According to DFT-PBEsol, the band of the bend of NH bonded to two Si (5 modes per cell) at the reacting site before the step N-H* + HfCl4 → N-HfCl3* + HCl on β-Si$_3$N$_4$(10$\bar{1}$0) with 4.5 NH$_2$/nm² and 4.5 NH/nm² (simulation cell of 1.3 nm²) (remark: not checked against measurements) has an I$_{IR}$ per cell (E ⊥ surface) of 1.9 km/mol.
According to DFT-r2SCAN, an O atom (bonded to 1 Ga and 2 Zn; 2.72 Å from the defect) at interstitial H (charge +1; as a hydroxyl; nearest metals Zn at 2.5 Å, Ga at 2.5 Å, Zn at 2.5 Å, Zn at 2.6 Å and Ga at 2.8 Å) in amorphous gallium-zinc oxide (1:1 Ga:Zn) (remark: such values missed their lab check; a learned potential made the glass; includes a lasting rearrangement of the glass) has a ¹⁷O QCC (C_Q) of 5.43 MHz and an EFG asymmetry parameter η of 0.25.
At the r2SCAN ΔSCF on r2SCAN+rVV10 geometries level, an N atom (bonded to 2 C and Ta; one of 4 alike) of intact adsorbed Ta(NMe2)5 on Si(100)-(2×1), with one F on each dimer atom (coverage 0.85 per nm²) (remark: not checked against measurements; at best metastable, as a reacted form is lower) shows a shift of the N 1s binding energy relative to N bonded to 2 C and Ta in gaseous Ta(NMe2)5, mean over 5 alike atoms of 0.90 eV, an initial-state term of the N 1s BE shift, ref. N bonded to 2 C and Ta in gaseous Ta(NMe2)5 (average of 5 such atoms) of 2.06 eV and a final-state contribution to the N 1s core-level shift vs. N bonded to 2 C and Ta in gas-phase Ta(NMe2)5, averaged over 5 such atoms of -1.16 eV.
According to r2SCAN+rVV10, a polar o-phase (Pca21) ZrO$_2$ (100) film with 6 layers of metal ions and vacuum on both sides (lutetium substituted for zirconium in the outermost cation layer, 2 Lu and 1 oxygen vacancy per 51 Å² (1×2) cell, bare surfaces, polar axis along c) (remark: not checked against measurements; the doped film is only metastable) has a solution energy of lutetium for host + bixbyite Lu$_2$O$_3$ → Lu-doped host + monoclinic ZrO$_2$ of 0.302 eV per Lu and a change in the vacuum level difference across the slab relative to the undoped slab (surface closer to the dopants minus surface farther away) of -0.55 eV.
According to rev-vdW-DF2//r2SCAN+rVV10, the reaction O-ZnMe* + O3 → O-Zn(OOOMe)* (oxidant's insertion; following O-H* + ZnMe2 → O-ZnMe* + CH4; the grafted Zn is bonded to one O of the surface) on OH-terminated α-cristobalite SiO$_2$(101), 4.9 single SiOH/nm² (surface supercell of 1.63 nm²) (remark: not checked against measurements; its electronic state is in doubt; the surface has already gained unpaired spins) has a precursor-state adsorption energy before reaction (negative = bound) of -0.40 eV.
At the transition-state theory on HSE06-D3(BJ)//r2SCAN+rVV10 level, the reaction PH3(g) + Cl* → PH2* + HCl(g) (exchange with a surface group; the two bonds swap partners) at a surface Sn atom next to Ge on Cl-covered Ge(001)-2×1 (2.56 nm² cell) (remark: not checked against measurements) shows a lg(r/s⁻¹) per free surface site, gas → TS, 1 Torr, 300 °C of -1.4, a lg(r/s⁻¹) per free surface site, gas → TS, 1 Torr, 400 °C of -0.9, a lg(r/s⁻¹) per free surface site, gas → TS, 1 Torr, 500 °C of -0.4, a log10 of the surface reaction rate constant in s⁻¹, starting from the adsorbed state, at 300 °C of 7.1, a log10 of the surface reaction rate constant in s⁻¹, starting from the adsorbed state, at 400 °C of 7.9 and a log10 of the surface reaction rate constant in s⁻¹, starting from the adsorbed state, at 500 °C of 8.5.
At the TASK level, a missing O atom near the SiO$_2$-on-4H-SiC interface on the polar faces (model 3) (depth 3.2 Å in a-SiO$_2$ from interface 1, on Si-face 4H-SiC (0001), site with 2 Si bonds) (remark: one site in one model; one charge is only metastable; the same calculation in HSE06 missed its lab check) shows a +2/0 trap level above the valence band edge of 4H-SiC of -0.49 eV, a +1/0 trap level above the valence band edge of 4H-SiC of -1.32 eV, a 0/-1 trap level above the valence band edge of 4H-SiC of 5.79 eV, a 0/-2 trap level above the valence band edge of 4H-SiC of 4.65 eV and a -1/-2 trap level above the valence band edge of 4H-SiC of 3.51 eV.
At the r2SCAN on HSE06 geometries level, vanadium (V, which isn't a vacancy) on Si's site next to interstitial C in 4H-SiC [P63mc] (4H polytype, charge 0, spin 1/2, on the quasi-cubic site of Si, about Cs symmetry, nucleus: Si with 4 C at 1.84 to 1.90 Å, 3.13 Å from the atom with the most spin, mean of 2 alike) (remark: the isotropic part lacks core polarization) shows a ²⁹Si isotropic hyperfine coupling constant of -16.5 MHz and an anisotropic ²⁹Si hyperfine constant b (A∥ = a + 2b) of -0.77 MHz.
At the harmonic transition-state theory on optB88-vdW//rev-vdW-DF2 level, the dissociation of adsorbed Si$_3$H$_8$ into adsorbed SiH$_3$SiH$_2$SiH$_2$ and H on the I-covered, Si-terminated NbSi$_2$(10$\bar{1}$2) surface (5.2 I nm⁻²) (A = 1.53 nm²) (remark: the same calculation in rev-vdW-DF2 missed its lab check on clean surfaces' barriers; the layer rearranges into a higher form than its reference, and a lower one may exist; the surface itself rearranges; no saddle, as the path falls straight to the products) shows a common logarithm of the rate constant of the back reaction in s⁻¹ per site, at 300 °C and unit coverages of 5.9.
According to optB88-vdW//rev-vdW-DF2, CHCHCC* → C$_2$H$_2$* + C2* on Al-terminated Ni$_2$Al$_3$(10$\bar{1}$1) (remark: not checked against measurements) has an energy of reaction with all species adsorbed separately of 0.14 eV.
At the r2SCAN-D4//ωB97X-D3(BJ) level, the oxidative addition [Ir(Me-amd)(CO)$_2$] + CH$_4$ → [IrH(Me-amd)(CH$_3$)(CO)$_2$] in the gas phase (Me-amd: N,N'-dimethylacetamidinate) (remark: the same calculation in ωB97M-V missed its lab check on activation energies) shows an enthalpy of the singlet transition state relative to the separated reactants at 298 K of 140.3 kJ mol⁻¹.
At the RPBE on rescaled rev-vdW-DF2 geometries level, Ir substituting for one Co atom at a depth of 4.1 Å in Al/Co-terminated CoAl(110) (remark: the same calculation in rev-vdW-DF2 missed its lab check on pure metals) shows an Ir_Co defect formation energy (μ_Ir from solid Ir, μ_Co from ferromagnetic bulk Co) of -0.67 eV.